r2SCAN on HSE06 geometries predicts that the Nb–H complex (Nb_Hf–H_i) in monoclinic HfO2 in P21/c (charge -1, spin 1/2, about C1 symmetry, nucleus: Nb with 1 H at 1.76 Å and 7 O at 2.08 to 2.32 Å, part of the defect and with the most spin) (remark: transition-metal guests' couplings missed their lab check; much of the isotropic part may be the PAW potential's error; the PAW potential put a test molecule's isotropic part far off; the orbital term is left out, and may be large; in a test radical the isotropic part was over 25% off the all-electron value) has an isotropic ⁹³Nb hyperfine coupling a of -331 MHz.
PBEsol at r2SCAN's lattice predicts that B on Al's site next to Hf on Al's site in wurtzite AlN in P63mc (charge +1, C1 symmetry) has a mean distance from B to 4 N neighbours (for the defect's B) of 1.657 Å.